Simulation summary

1. Sr4Zn2AlSi5 (P-6m2): DFT-r2SCAN modulus of rigidity 37.7 GPa, E 92.0 GPa, Poisson's coefficient ν 0.22, mass per unit volume 3.74 g/cm³, modulus of hydrostatic compression 53.4 GPa, universal elastic anisotropy index 0.14
2. CaRuIrC$_{2}$ (I$\bar{4}$m2): DFT-r2SCAN modulus of rigidity 47.3 GPa, E 127 GPa, Poisson's coefficient ν 0.34, mass per unit volume 8.33 g/cm³, modulus of hydrostatic compression 115 GPa, universal elastic anisotropy index 12
3. BaMgGaAl$_{2}$ (Imm2): DFT-r2SCAN modulus of rigidity 38.5 GPa, E 91.5 GPa, Poisson's coefficient ν 0.19, mass per unit volume 3.87 g/cm³, modulus of hydrostatic compression 48.9 GPa, universal elastic anisotropy index 0.30
4. Sr2B2O5 (P21/c): DFT-r2SCAN modulus of rigidity 31.8 GPa, E 84.0 GPa, Poisson's coefficient ν 0.32, mass per unit volume 3.74 g/cm³, modulus of hydrostatic compression 72.5 GPa, universal elastic anisotropy index 1.2
5. Nb$_{2}$CrB$_{2}$ (P4/mbm): DFT-r2SCAN modulus of rigidity 201 GPa, E 482 GPa, Poisson's coefficient ν 0.20, mass per unit volume 7.54 g/cm³, modulus of hydrostatic compression 268 GPa, universal elastic anisotropy index 0.07
6. FeP$_{3}$O$_{11}$ (C2/c): r2SCAN+U modulus of rigidity 19.9 GPa, E 42.3 GPa, Poisson's coefficient ν 0.06, mass per unit volume 2.69 g/cm³, modulus of hydrostatic compression 12.8 GPa, universal elastic anisotropy index 2.1
7. Pd7SnBi2P2 (I4/mmm): DFT-r2SCAN modulus of rigidity 36.4 GPa, E 98.8 GPa, Poisson's coefficient ν 0.36, mass per unit volume 9.72 g/cm³, modulus of hydrostatic compression 117 GPa, universal elastic anisotropy index 0.92
8. Zr$_{2}$Rh$_{3}$Zn$_{2}$ (C2/m): DFT-r2SCAN modulus of rigidity 58.1 GPa, E 154 GPa, Poisson's coefficient ν 0.33, mass per unit volume 9.04 g/cm³, modulus of hydrostatic compression 145 GPa, universal elastic anisotropy index 0.35
9. ZrIrGa$_{5}$ (P4/mmm): DFT-r2SCAN modulus of rigidity 50.0 GPa, E 132 GPa, Poisson's coefficient ν 0.32, mass per unit volume 8.82 g/cm³, modulus of hydrostatic compression 123 GPa, universal elastic anisotropy index 0.26
10. Sr$_{3}$ZnTa$_{2}$O$_{9}$ (P$\bar{3}$m1): DFT-r2SCAN modulus of rigidity 71.4 GPa, E 187 GPa, Poisson's coefficient ν 0.31, mass per unit volume 7.13 g/cm³, modulus of hydrostatic compression 162 GPa, universal elastic anisotropy index 0.33
11. Sc$_{6}$As$_{2}$P$_{3}$Te (C2/m): DFT-r2SCAN modulus of rigidity 64.0 GPa, E 156 GPa, Poisson's coefficient ν 0.22, mass per unit volume 4.35 g/cm³, modulus of hydrostatic compression 92.9 GPa, universal elastic anisotropy index 0.32
12. TiRhPtZn (I$\bar{4}$m2): DFT-r2SCAN modulus of rigidity 85.9 GPa, E 227 GPa, Poisson's coefficient ν 0.32, mass per unit volume 12 g/cm³, modulus of hydrostatic compression 212 GPa, universal elastic anisotropy index 0.91
13. Sr$_{2}$CaSn$_{5}$ (Cmcm): DFT-r2SCAN modulus of rigidity 20.4 GPa, E 51.8 GPa, Poisson's coefficient ν 0.27, mass per unit volume 5.50 g/cm³, modulus of hydrostatic compression 37.0 GPa, universal elastic anisotropy index 0.15
14. La$_{2}$YScSb$_{4}$ (P2/m): r2SCAN+rVV10 modulus of rigidity 35.6 GPa, E 89.8 GPa, Poisson's coefficient ν 0.26, mass per unit volume 6.02 g/cm³, modulus of hydrostatic compression 62.2 GPa, universal elastic anisotropy index 1.3
15. C$_{6}$H$_{4}$MoN$_{6}$O$_{8}$Zn$_{2}$ (I$\bar{4}$2m): r2SCAN+rVV10 modulus of rigidity 4.3 GPa, E 10.6 GPa, Poisson's coefficient ν 0.25, mass per unit volume 1.98 g/cm³, modulus of hydrostatic compression 2.6 GPa, universal elastic anisotropy index 8.6
16. Ca$_{6}$Co$_{3}$RhO$_{12}$ (P$\bar{1}$): r2SCAN+U modulus of rigidity 63.6 GPa, E 164 GPa, Poisson's coefficient ν 0.29, mass per unit volume 4.64 g/cm³, modulus of hydrostatic compression 132 GPa, universal elastic anisotropy index 0.46
17. CrTi$_{2}$Se$_{6}$ (C2/m): r2SCAN+rVV10 modulus of rigidity 16.3 GPa, E 42.5 GPa, Poisson's coefficient ν 0.30, mass per unit volume 5.20 g/cm³, modulus of hydrostatic compression 30.6 GPa, universal elastic anisotropy index 5.6
18. Cr$_{3}$Pt$_{12}$Al (P4/mmm): DFT-r2SCAN modulus of rigidity 88.6 GPa, E 237 GPa, Poisson's coefficient ν 0.34, mass per unit volume 17.7 g/cm³, modulus of hydrostatic compression 240 GPa, universal elastic anisotropy index 0.21
19. VMoO5 (Cm): r2SCAN+U+rVV10 modulus of rigidity 45.6 GPa, E 119 GPa, Poisson's coefficient ν 0.30, mass per unit volume 4.18 g/cm³, modulus of hydrostatic compression 80.6 GPa, universal elastic anisotropy index 1.7
20. MnNi$_{9}$Sb$_{2}$ (P4/mmm): DFT-r2SCAN modulus of rigidity 83.8 GPa, E 218 GPa, Poisson's coefficient ν 0.30, mass per unit volume 9.42 g/cm³, modulus of hydrostatic compression 183 GPa, universal elastic anisotropy index 0.26
21. FeNi$_{4}$ (I4/m): DFT-r2SCAN modulus of rigidity 93.9 GPa, E 245 GPa, Poisson's coefficient ν 0.31, mass per unit volume 8.95 g/cm³, modulus of hydrostatic compression 210 GPa, universal elastic anisotropy index 1.1; vs experimental value: Fe0.2Ni0.8 (alloy, fcc, Fm-3m): density = 8.65 g/cm³ (298 K)
22. rubidium lithium bismuth chloride RbLi2BiCl6 (R-3): r2SCAN+rVV10 modulus of rigidity 8.4 GPa, E 21.5 GPa, Poisson's coefficient ν 0.29, mass per unit volume 2.96 g/cm³, modulus of hydrostatic compression 16.4 GPa, universal elastic anisotropy index 1.0
23. HfTiC (P3m1): DFT-r2SCAN modulus of rigidity 55.5 GPa, E 148 GPa, Poisson's coefficient ν 0.33, mass per unit volume 8.85 g/cm³, modulus of hydrostatic compression 142 GPa, universal elastic anisotropy index 14
24. Mn$_{3}$CrTe$_{8}$ (R$\bar{3}$m): r2SCAN+rVV10 modulus of rigidity 12.6 GPa, E 33.3 GPa, Poisson's coefficient ν 0.32, mass per unit volume 6.34 g/cm³, modulus of hydrostatic compression 29.8 GPa, universal elastic anisotropy index 1.8